formula & symmetry & case & experiment & functional & remark & formation energy [eV atom⁻¹] \\
\hline
LiAgCO3 & P21 & - & - & PBE+D3 & doubtful: it includes the strain energy of another functional's geometry & -1.32 \\
Al6SbP2As3 & P31m & - & - & PET-MAD-S 1.6 (machine-learned potential) & - & -0.57 \\
InLiRb2Cl6 & Fm-3m, #225 & - & - & GGA-PBEsol & - & -1.68 \\
ZrNiGe2 & Pmn21 & - & - & SevenNet-0 (machine-learned potential) & - & -0.49 \\
PbC2O4 & P-1 & sheet, 1 layer & - & rev-vdW-DF2 & - & -1.23 \\
Ca5Ba & C2/m, #12 & - & - & r²SCAN & - & 0.03 \\
Al2InGa3As6 & P31m & - & - & PET-MAD-S 1.6 (machine-learned potential) & - & -0.47 \\
GeBiTe2 & R-3m, #166 & - & - & vdW-DF-cx & doubtful: it includes the strain energy of another functional's geometry & -0.08 \\
cubic KBH4 & F-43m, #216 & - & formation enthalpy = -227 kJ/mol, or -0.392 eV/atom (cubic, 298 K) & r²SCAN & doubtful: it includes the strain energy of another functional's geometry & -0.45 \\
Ta2Ba3O8 & R-3m, #166 & - & - & LDA & doubtful: it includes the strain energy of another functional's geometry & -3.25 \\
Cs2ClI & R-3m, #166 & - & - & LDA & - & -1.97 \\
AlGa4PAs4 & Imm2, #44 & - & - & LDA & doubtful: it includes the strain energy of another functional's geometry & -0.36 \\